Computed values

Calculations on Cd2Re2O7 [Fd-3m] with HSE06 yield a spin moment at the Re site of 0.97 μB.